With r²SCAN, we obtain for the (100) surface plane of Rb2Pt(CN)4 [Imma] (terminated by a half layer of Rb, with N beneath) a mean surface energy of 0.18 J/m² and a mean tensile surface stress averaged over directions of -0.3 N/m.

Calculations on the point defect S_N in Ti3O3N2 [Cmcm] with DD-RSH-CAM (remark: further charges may be stable) yield a transition level above valence band (+1/0) of 3.23 eV and a transition level below conduction band (+1/0) of 0.01 eV.